Calculated properties

The band of the rock of CH3 bonded to Ga (the 2nd highest in wavenumber of 3 such; 2 modes per cell) at the reacting site after the step Ga(CH3)3(g) → Ga(CH3)2* + CH3* (at two bonded surface atoms (bare Si and bare Si)) on otherwise hydrogen-covered silicon (110) face (1.3 nm² surface cell) was studied in GGA-PBEsol (remark: not checked against measurements; the product may have lower forms), where its per-cell infrared absorption intensity for light polarized normal to the surface equals 2.7 km/mol.

Within r²SCAN+rVV10, the reaction Si-CH3 + HBr → Si-Br + CH4 of one molecule with one Si-CH3 bond in hydrogenated amorphous silicon carbide (SiC:H) with 42% H (modelled as Si40C44H60) (at one 1.89 Å bond picked for a low product, with the attacked Si bonded to 4 C, and the leaving C to 3 H and 1 Si at angles of 104°, 109° and 122° to the bond, in the product) (remark: the glass is a bond-switching model) is found to have a Bader atomic charge Q of the attacked silicon centre of 2.72 e and a Bader charge on the Br atom of the molecule of -0.70 e.

Within HISS, regular network Si-O bond near the interface of a-SiO2 with an a-HfO2 overlayer (1.3 Å into the amorphous SiO2 from interface 1, total charge 0, reaction: among the atoms of Si-O + NH3, a step that breaks Hf-O, Hf-O, Si-O, Si-N and N-H and forms Si-N and O-H) (remark: one path at one site in one model; a more direct path may be much lower; may include a change elsewhere in the stack; not checked against measurements) is found to have a transition-state energy relative to the isolated neutral site and gas-phase NH3 of 1.93 eV.

gaseous TaCl5(AsH3) (name: (arsine)pentachlorotantalum) was studied in G0W0@ωB97X-D3(BJ)//ωB97X-D3(BJ) (remark: not checked against measurements), where its negative of the energy of occupied level 1 relative to vacuum, counted from the highest, degenerate levels grouped equals 10.6 eV, its negative of the energy of occupied level 2 relative to vacuum, counted from the highest, degenerate levels grouped equals 10.8 eV, its negative of the energy of occupied level 3 relative to vacuum, counted from the highest, degenerate levels grouped equals 11.5 eV, its negative of the energy of occupied level 4 relative to vacuum, counted from the highest, degenerate levels grouped equals 12.8 eV, its negative of the energy of occupied level 5 relative to vacuum, counted from the highest, degenerate levels grouped equals 13.2 eV and its negative of the energy of occupied level 6 relative to vacuum, counted from the highest, degenerate levels grouped equals 13.6 eV.